Within HSE06 (partly with r²SCAN force constants) + T-matrix and Boltzmann transport, Rh on the C site in 3C-SiC (space group F-43m) (+1 charge state, excluding phonon scattering by free carriers) (remark: the same calculation in r2SCAN missed its lab check on dopants that give free carriers; the defect's scattering is probably a little low; may not be converged in the phonon mesh; from a small supercell, whose images affect the defect strongly) is found to have a lattice thermal conductivity at 300 K for a defect concentration of 1 × 10¹⁷ cm⁻³ of 539 W m-1 K-1, a κph (T = 300 K, n_def = 1 × 10¹⁸ cm⁻³) of 525 W m-1 K-1, a κL at 300 K with 1 × 10¹⁹ defects/cm³ of 442 W m-1 K-1 and a κL at 300 K with 1 × 10²⁰ defects/cm³ of 211 W m-1 K-1.

Zr on the Ga site in beta-Ga2O3 (space group C2/m) (octahedral Ga site, +1 charge state, free-carrier scattering neglected, directionally averaged) was studied in HSE06 (partly with r²SCAN force constants) + T-matrix and Boltzmann transport (remark: the same calculation in r2SCAN missed its lab check on dopants that give free carriers; the defect's scattering is probably a little low), where its lattice thermal conductivity at 300 K for a defect concentration of 1 × 10¹⁷ cm⁻³ equals 16.2 W m-1 K-1, its κph (T = 300 K, n_def = 1 × 10¹⁸ cm⁻³) equals 16.2 W m-1 K-1, its κL at 300 K with 1 × 10¹⁹ defects/cm³ equals 16.0 W m-1 K-1, its κL at 300 K with 1 × 10²⁰ defects/cm³ equals 14.5 W m-1 K-1 and its lattice thermal conductivity κL (300 K, 1e21 defects/cm³) equals 9.89 W m-1 K-1.

Na on the Al site in aluminum nitride (AlN) (defect charge -2, conc. 1E20 cm-3, w/o free-carrier scattering, directional avg.) was studied in r²SCAN + T-matrix and Boltzmann transport (remark: this method missed its lab check on dopants that give free carriers; the defect's scattering is probably a little low), where its κ_lat at 300 K with boundary scattering (L = 20 nm) equals 28.0 W m-1 K-1, its κ_lat at 300 K with boundary scattering (L = 100 nm) equals 58.3 W m-1 K-1 and its κ_lat at 300 K with boundary scattering (L = 1000 nm) equals 105 W m-1 K-1.

Within PBEsol (partly with r²SCAN force constants) + T-matrix and Boltzmann transport, Ru on C's site in C (space group Fd-3m) (neutral) (remark: the same calculation in r2SCAN missed its lab check; rough, as it's largely extrapolated to long waves; from a small supercell, whose images affect the defect strongly) is found to have a lattice thermal conductivity κL (300 K, 1e21 defects/cm³) of 132 W m-1 K-1.

Within r²SCAN + T-matrix and Boltzmann transport, Cr on the In site in zinc indium gallium oxide (ZnInGaO4) (space group R3m) (1 × 10²⁰ neutral defects per cm³, each with 3 unpaired electrons, ordered configuration, averaged over crystal directions) (remark: this method missed its lab check; leaves out scattering by the defect's spin or reorientation; the real, disordered material conducts heat much less well) is found to have a κL (300 K, defect mass perturbation only) of 23.7 W m-1 K-1 and a lattice thermal conductivity at 300 K with defect scattering from force-constant changes only of 24.1 W m-1 K-1.

Br on the O site in alpha-Al2O3 (defect charge +1, conc. 1E20 cm-3, w/o free-carrier scattering, directional avg.) was studied in HSE06 (partly with r²SCAN force constants) + T-matrix and Boltzmann transport (remark: the same calculation in r2SCAN missed its lab check on dopants that give free carriers; the defect's scattering is probably a little low), where its lattice thermal conductivity at 300 K with defect scattering from force-constant changes only equals 30.7 W m-1 K-1.

Within PBEsol (partly with r²SCAN force constants) + T-matrix and Boltzmann transport, the Cl interstitial in Si (+1 charge state, 1 × 10²⁰ defects per cm³, excluding phonon scattering by free carriers) (remark: the same calculation in r2SCAN missed its lab check on dopants that give free carriers; from a small supercell, whose images affect the defect strongly; rough, as an atom is too loosely held to be harmonic) is found to have a lattice thermal conductivity at 300 K with defect scattering from force-constant changes only (defect mass neglected) of 92.3 W m-1 K-1.

Ta on the Ge site in zincblende Ge0.5Si0.5 (space group F-43m) (ordered model, q = -1, spin moment 2 μB, without phonon-carrier scattering) was studied in r²SCAN + T-matrix and Boltzmann transport (remark: this method missed its lab check on dopants that give free carriers; leaves out scattering by the defect's spin or reorientation; the real, disordered material conducts heat much less well), where its lattice thermal conductivity at 300 K for a defect concentration of 1 × 10¹⁷ cm⁻³ equals 126 W m-1 K-1, its κph (T = 300 K, n_def = 1 × 10¹⁸ cm⁻³) equals 117 W m-1 K-1, its κL at 300 K with 1 × 10¹⁹ defects/cm³ equals 83.1 W m-1 K-1, its κL at 300 K with 1 × 10²⁰ defects/cm³ equals 38.0 W m-1 K-1 and its lattice thermal conductivity κL (300 K, 1e21 defects/cm³) equals 12.9 W m-1 K-1.

Within r²SCAN + T-matrix and Boltzmann transport, Re on the In site in indium phosphide (InP) (electrically neutral, 1x10^20 defects/cc) (remark: this method missed its lab check) is found to have a κ_lat at 300 K with boundary scattering (L = 20 nm) of 4.06 W m-1 K-1, a κ_lat at 300 K with boundary scattering (L = 100 nm) of 9.51 W m-1 K-1 and a κ_lat at 300 K with boundary scattering (L = 1000 nm) of 20.7 W m-1 K-1.

Co on the Al site in aluminum arsenide (AlAs) (defect charge -1, spin moment 3 μB, concentration 1·10²⁰ cm⁻³, neglecting scattering by free electrons and holes) was studied in r²SCAN + T-matrix and Boltzmann transport (remark: this method missed its lab check on dopants that give free carriers; leaves out scattering by the defect's spin or reorientation), where its κL (300 K, defect mass perturbation only) equals 72.4 W m-1 K-1.

Ge on the Si site in β-Si3N4 (Ge relaxed into a vacancy–Ge_i-like complex with q = -2, phonon–electron scattering omitted, directional avg.) was studied in r²SCAN + T-matrix and Boltzmann transport (remark: this method missed its lab check on dopants that give free carriers; the defect's scattering is probably a little low; may not be converged in the phonon mesh; rough, as it's largely extrapolated to long waves; this method makes the pure crystal's conductivity far too high), where its lattice thermal conductivity κL (300 K, 1e21 defects/cm³) equals 30.3 W m-1 K-1.